We ran optB88-vdW//rev-vdW-DF2 on CH3CH2OH(ads) → CH3CHOH(ads) + H(ads) on Mo(110) at a Br precoverage of 5.3 nm⁻² (in-plane cell area 1.12 nm²) (remark: the same calculation in rev-vdW-DF2 missed its lab check on clean surfaces' barriers; the barrier may be too high, as the path starts above the reactants' lowest state; the layer rearranges into a higher form than its reference, and a lower one may exist) and found that its energy of the transition state less that on the clean surface, both relative to the gas is 0.36 eV. When the reaction N2H4* → 2 NH2* on Ru(0001) precovered with 1.3 PhEt per nm² (1.59 nm² cell, PhEt: ethylbenzene) is calculated with optB88-vdW//rev-vdW-DF2 (remark: the same calculation in rev-vdW-DF2 missed its lab check on clean surfaces' barriers; the clean surface's cell may differ in width), the energy of the transition state less that on the clean surface, both relative to the gas is 0.36 eV.